MACE-MPA-0 (machine-learned potential) predicts that Ca2Pb3As3O12Br (space group P63/m) has a mean atomic volume of 16 Å^3/atom.